Computed values

crystal & symmetry & system & functional & remark & result & measured \\
\hline
C54 TiGe2 (110) surface & Fddd & t_film = 4.3 Å & HSE12 & doubtful & E_vac − EF 3.95 eV & - \\
monoclinic Gd2Si2O7 & C2/m & neutral missing oxygen atom (site 1 of 3), 33-atom simulation cell, with respect to the elemental phases & SevenNet-l3i5+D3(BJ) (machine-learned potential) & - & E_form 5.96 eV & - \\
monoclinic LiH2N & C2/c & - & HSE06+D3 & - & lattice parameter a 3.392 Å; cell parameter along the c axis 3.707 Å; ρ 1.190 g cm⁻³; mean NN distance 1.278 Å; angle β between the conventional lattice vectors a and c 97.26 deg; average layer spacing d_avg 5.137 Å & LiH2N (I-4): density = 1.18 g/cm³ (298 K) \\
tetragonal HfRhPtIn & I-4m2 & - & HSEsol+SOC & - & calculated band-gap energy 0.00 eV & - \\